Computed values

At the LDA level, GaMo2C MAX phase shows a density of states within about 0.2 eV of the Fermi level of 0.562 states/eV per atom.

According to rev-vdW-DF2, SnSi4C2Ge3 (space group R3m, rhombohedral) has a density of states within about 0.2 eV of the Fermi level of 0.254 states/eV per atom.

At the PBEsol+D3(BJ) level, B2 CdAg shows a density of states within about 0.2 eV of the Fermi level of 0.245 states/eV per atom, a mean Fermi velocity of 15.31 10⁵ m/s, a shear modulus (Hill average) of 25.72 GPa, a Young's modulus (Hill average) of 71.76 GPa, an elastic constant C11 of 118.0 GPa and an elastic constant C12 of 111.5 GPa.

According to r²SCAN, BiAgLi2 (space group F-43m, cubic) (remark: doubtful) has a density of states within about 0.2 eV of the Fermi level of 0.022 states/eV per atom.

At the GGA-PBEsol level, PbMg2 (space group Fm-3m, cubic) (-0.75% isotropic strain within the (001) plane) (remark: doubtful: the k-mesh, or the interpolation on it, may be too coarse) shows a density of states within about 0.2 eV of the Fermi level of 0.104 states/eV per atom.

According to LDA, LiPd2FeO4 (space group C2/m) (+3% biaxial strain in the (010) plane) has a density of states within about 0.2 eV of the Fermi level of 0.471 states/eV per atom, a spin polarisation near the Fermi level of -18.29 % and a largest spin moment on one atom of 1.788 μB.

According to LDA, Pt2NbSeTe5 (space group P3m1, trigonal) has a density of states within about 0.2 eV of the Fermi level of 0.553 states/eV per atom.

At the LDA level, gamma′-NiFe3N shows a density of states within about 0.2 eV of the Fermi level of 1.358 states/eV per atom, a spin polarisation near the Fermi level of -43.00 % and a largest spin moment on one atom of 1.681 μB.

At the BLYP level, AlCuNb2 (space group Pmmm, orthorhombic) shows a density of states within about 0.2 eV of the Fermi level of 0.685 states/eV per atom.

At the GGA-PBEsol level, TiCrSe2 (space group P-3m1) shows a density of states within about 0.2 eV of the Fermi level of 0.638 states/eV per atom, a mean Fermi velocity of 2.744 10⁵ m/s, a spin polarisation near the Fermi level of -4.16 % and a largest spin moment on one atom of 3.521 μB.

At the GGA-PBE level, IrRu2Nb (space group Fm-3m, cubic) (in the NbRu2Al lattice) shows a density of states within about 0.2 eV of the Fermi level of 1.959 states/eV per atom, a mean Fermi velocity of 2.414 10⁵ m/s, a Drude plasma energy (mean over directions) of 6.147 eV and a resistivity times mean free path, ρλ (mean over directions) of 5.136 10⁻¹⁶ Ω m².

At the LDA level, SnGe3 (space group P-4m2, tetragonal) (-1% [110] uniaxial strain) shows a density of states within about 0.2 eV of the Fermi level of 0.050 states/eV per atom, an energy relative to the unstrained cell of 0.590 meV/atom and a uniaxial stress, positive in tension of -0.726 GPa.

According to r²SCAN, In3La (space group Pm-3m, cubic) has a density of states within about 0.2 eV of the Fermi level of 0.501 states/eV per atom, a shear modulus (Hill average) of 30.72 GPa, a Young's modulus (Hill average) of 77.65 GPa, an elastic constant C11 of 92.72 GPa, an elastic constant C12 of 35.83 GPa and an elastic constant C44 of 32.34 GPa.

According to LDA, NbWTe4 (space group P-6m2) (+2% uniaxial strain along [1-100]) has a density of states within about 0.2 eV of the Fermi level of 0.564 states/eV per atom.

According to r²SCAN+rVV10, CoPd5Ge3 (space group Amm2, orthorhombic) has a density of states within about 0.2 eV of the Fermi level of 0.466 states/eV per atom.

According to GGA-PBEsol, Ti2CSn MAX phase (space group P6_3/mmc, hexagonal) (+0.8% isotropic strain within the (0001) plane) has a density of states within about 0.2 eV of the Fermi level of 0.453 states/eV per atom, an energy relative to the unstrained cell of 1.921 meV/atom and a mean in-plane stress, positive in tension of 2.553 GPa.

According to SCAN, ReNbS2Se2 (space group P-6m2, hexagonal) has a density of states within about 0.2 eV of the Fermi level of 0.666 states/eV per atom.

At the r²SCAN level, Au (space group Im-3m, cubic) shows a density of states within about 0.2 eV of the Fermi level of 0.276 states/eV per atom and a mean Fermi velocity of 14.55 10⁵ m/s.

According to GGA-PBEsol, TiW4N5 (space group I4/m, tetragonal) (under an applied pressure of 3 GPa) has a density of states within about 0.2 eV of the Fermi level of 0.477 states/eV per atom.

At the LDA level, Pb2Zn (space group I4/mcm, tetragonal) (in the ZnIn2 lattice) shows a density of states within about 0.2 eV of the Fermi level of 0.392 states/eV per atom.

According to LDA, Sn2TaS3Se3 (space group P3m1, trigonal) (under an applied pressure of 1.5 GPa) has a density of states within about 0.2 eV of the Fermi level of 0.224 states/eV per atom.

According to LDA, Co3FeY2B4 (space group C222, orthorhombic) (+3.6% [001] uniaxial strain) has a density of states within about 0.2 eV of the Fermi level of 0.397 states/eV per atom.

At the GGA-PBE level, ZnInAl (space group P4mm) shows a density of states within about 0.2 eV of the Fermi level of 0.383 states/eV per atom.

According to RPBE, a two-dimensional structure of SnHfTe4 (remark: doubtful) has a density of states within about 0.2 eV of the Fermi level of 0.297 states/eV per atom.